DFT results

crystal; symmetry; theory; atomic volume [A^3/atom]
tetragonal TiRh2Al; No. 123; MACE-MPA-0 (machine-learned potential); 14